{"formula": "AlI on Al/Rh-terminated RhAl(110) with 6.9 preadsorbed Cl atoms/nm²", "case": "1.01 nm² cell", "xc": "rev-vdW-DF2", "remark": "this method missed its lab check on clean surfaces; an adsorbed state may be short-lived", "E_ads (negative if bound) [eV]": -3.22, "adsorption energy relative to that on the clean surface (positive = destabilized) [eV]": -0.12}
{"formula": "β-Si3N4(0001) with 6.0 OH and 6.0 NH per nm²", "case": "band of the O-H stretch of hydrogen-bonded OH bonded to Si (the higher in wavenumber of 2 such; 2 modes per cell) at the reacting site after the step O-H* + Hf(NMe2)4 → O-Hf(NMe2)3* + HNMe2, 1.5 nm² cell", "xc": "PBEsol", "remark": "not checked against measurements; the product may have lower forms", "surface-normal component of the infrared intensity per cell [km/mol]": 44}
{"formula": "layered hexagonal AlN co-doped with 16.7 cat% Zn and 16.7 cat% Hf, held flat", "case": "clamped to the wurtzite phase's (0001) plane at -2% biaxial strain, one quasi-random Al32Zn8Hf8N48 cell", "xc": "r2SCAN+rVV10", "mean Bader charge on Al atoms [e]": 2.51, "mean Bader charge on Zn atoms [e]": 1.09, "mean Bader charge on Hf atoms [e]": 2.32, "mean Bader charge on N atoms [e]": -2.25}
{"formula": "Aurivillius-phase SrBi2Ta2O9", "sg": "Cmc21", "case": "Ir on Bi's site", "xc": "r2SCAN with HSE06 band edges", "zero-phonon line (ZPL) for hole capture at q = 0 [eV]": 1.99, "relaxation energy E_rel (hole capture, initial charge 0) [eV]": 0.72, "mean phonon energy Eph for capture of a hole by the 0 charge state [meV]": 64, "lower bound on the Huang–Rhys factor S for hole capture in charge state 0": 11.3, "classical barrier for nonradiative hole capture in charge state 0 [eV]": 0.56, "emission linewidth at 300 K for hole capture by the 0 charge state [eV]": 0.55}
{"formula": "ZrSi2", "sg": "Cmcm", "case": "Be replacing Si (Be_Si), the lowest of the inequivalent sites", "xc": "r2SCAN", "q_Bader(Be) [e]": 0.79, "magnetic moment on the Be atom [μ_B]": 0, "defect relaxation volume [Å^3]": -3.9, "shortest beryllium-silicon distance [Å]": 2.20, "shortest beryllium-zirconium distance [Å]": 2.75}
{"formula": "4H-SiC", "case": "Cl replacing C neighboring vanadium replacing Si, 4H polytype, charge -1, spin 3/2, on the hexagonal site of C and the hexagonal site of Si, about Cs symmetry, nucleus: C with 3 Si at 1.83 to 1.84 Å and 1 V at 1.99 Å, 1.99 Å from the atom with the most spin, mean of 3 alike", "xc": "DD-PBE0 on HSE06 geometries", "isotropic ¹³C hyperfine coupling constant [MHz]": -8.20, "¹³C anisotropic hyperfine parameter b (A∥ = a + 2b) [MHz]": -0.71, "spin density integrated over the atom's Voronoi cell [electrons]": 0.003}
{"formula": "LaF3(0001)", "case": "ligand transfer F* + SiHCl(CH3)2 → H* + SiFCl(CH3)2, which hands H to a top La atom (originally bonded to 9 F), 1.33 nm² cell", "xc": "ωB97M-V//r2SCAN+rVV10", "remark": "r2SCAN+rVV10 missed its lab check on barriers; a higher saddle may lie on the way; a lower path may exist; the barrier may be largely the molecule's release from another site; the saddle covers only a later part of the step", "forward activation barrier starting from the adsorbed reactant [eV]": 1.09, "TS energy relative to separated reactants [eV]": 0.45, "overall barrier height with desorption, max(Ej − Ei) for state j after state i [eV]": 1.64}
{"formula": "Cl-covered Si(111)", "case": "reaction SiH4(g) + Cl* → SiH3* + HCl(g) (exchange with a surface group; the two bonds swap partners) at a surface Si atom, 1.15 nm² cell", "xc": "RPBE//r2SCAN+rVV10", "remark": "not checked against measurements; a lower path may exist", "E(TS) − E(adsorbed reactants) [eV]": 4.80, "ETS relative to the separated reactants [eV]": 4.85, "ΔE‡_rev (adsorbed products → TS) [eV]": 4.06, "overall kinetic barrier (largest E_later − E_earlier over all pairs of states, counting desorption) [eV]": 4.85}
{"formula": "(CH3)2NNH2 adsorbed on Mo(110) precovered with 8.0 Cl per nm²", "case": "1.12 nm² cell", "xc": "r2SCAN+rVV10//rev-vdW-DF2", "remark": "the same calculation in rev-vdW-DF2 missed its lab check on clean surfaces; the layer rearranges into a higher form than its reference, and a lower one may exist", "E_ads (negative if bound) [eV]": -0.47, "adsorption energy relative to that on the clean surface (positive = destabilized) [eV]": 1.50}
{"formula": "nitrided SiO2 on the (0001) and (000-1) faces of 4H-SiC", "case": "C atom (bonded to 1 O at 1.43 Å and 3 Si at 1.90 to 1.95 Å; 3.0 Å from the defect's centre; 0.8 Å into the 4H-SiC from the interface at the C face (000-1) of 4H-SiC) at interstitial H (charge +1; at the interface at the C face (000-1) of 4H-SiC) in a stack", "xc": "HSE06 ΔSCF", "remark": "atoms' shifts narrowly missed their lab check; one small model of the interface", "ΔBE (C 1s, same atom, with defect minus without) [eV]": 0.54}
{"formula": "amorphous Ga-Zn oxide (Ga:Zn = 1:5)", "case": "O atom (bonded to 4 Zn; 3.13 Å from the defect) at an O vacancy holding two H (charge 0; as two H on metals; the missing O was bonded to 4 Zn; nearest metals Zn at 2.0 Å, Zn at 2.1 Å, Zn at 2.4 Å, Zn at 2.8 Å and Zn at 2.9 Å)", "xc": "r2SCAN", "remark": "not checked against measurements; a learned potential made the glass; includes a lasting rearrangement of the glass; with the core hole its sign may differ", "O 1s binding energy shift without final-state effects, relative to the O average in the defect-free film [eV]": -0.07, "defect-induced initial-state shift in the O 1s binding energy of the same atom [eV]": -0.28}
{"formula": "C_O defect near the interface between amorphous SiO2 and the amorphous InGaZnO4 beneath it", "case": "5.4 Å into the amorphous InGaZnO4 from interface 1", "xc": "HISS", "remark": "one site in one model; a metastable level in HSE06; includes a wider rearrangement of the stack; an unsure charge correction; the same calculation in HSE06 missed its lab check", "ε(+3/+2) − E_VBM, a-InGaZnO4 [eV]": 2.49}
{"formula": "surface reaction SiH3SiHSiH3_ads → SiH3SiH_ads + SiH3_ads on Mo5Si3(110), Si termination", "xc": "optB88-vdW//rev-vdW-DF2", "remark": "the same calculation in rev-vdW-DF2 missed its lab check", "reaction barrier measured from the adsorbed reactant [eV]": 0.37}
{"formula": "Au", "sg": "Fm-3m", "case": "substitutional Hf dopant (Hf_Au)", "xc": "PBEsol on r2SCAN geometries", "remark": "not checked against measurements", "solution energy of Hf relative to bulk Hf [eV]": -2.02}
{"formula": "amorphous SiO2 surface with a free OH density of 1.4 nm⁻²", "case": "one impact of a neutral 25 eV Cl atom, incident along the normal, on a line that passes 0.34 Å from O 0.6 Å below the top and 1.46 Å from Si 1.2 Å below the top, slab at 0 K, depths below the host's highest atom, negative above it", "xc": "r2SCAN molecular dynamics", "remark": "one trajectory, not a mean; a learned potential made the glass", "total kinetic energy of the slab atoms after 37.7 fs [eV]": 14.74, "total kinetic energy of the slab atoms after 53.5 fs [eV]": 12.74, "total kinetic energy of the slab atoms after 95.8 fs [eV]": 11.72, "total kinetic energy of the slab atoms after 170 fs [eV]": 5.64, "total kinetic energy of the slab atoms after 207.2 fs [eV]": 4.80, "total kinetic energy of the slab atoms after 265.7 fs [eV]": 5.14}
{"formula": "the reaction Ir(hfac)(CO)2(g) + 3/2 HCHO(g) → Ir(s) + 2 CF3CHO(g) + 1/2 C2H4(g) + 7/2 CO(g)", "case": "hfac: hexafluoroacetylacetonate", "xc": "optB88-vdW//rev-vdW-DF2", "remark": "this method missed its lab check, putting depositions too far uphill", "electronic reaction energy ΔEr [eV]": 2.72, "Gibbs free energy change at 200 °C for gaseous reactants and products each at 1 bar [eV]": -0.34, "Gibbs free energy change at 300 °C for gaseous reactants and products each at 1 bar [eV]": -0.92, "Gibbs free energy change at 400 °C for gaseous reactants and products each at 1 bar [eV]": -1.50}